When gaseous ScCp2(SH) (name: bis(cyclopentadienyl)(sulfanyl)scandium) is calculated with ωB97M-V//ωB97X-D3(BJ), the Sc 3d contribution to the orbital occupied by the extra electron at the optimized anion geometry is 63 %, the C 2p contribution to the orbital occupied by the extra electron at the optimized anion geometry is 12 %, the Sc 4s contribution to the orbital occupied by the extra electron at the optimized anion geometry is 11 %, the residual weight of the relaxed anion's extra-electron orbital after projecting out the occupied free-atom shells is 13 % and the RMS radius of the excess-electron orbital in the relaxed anion is 1.7 Å.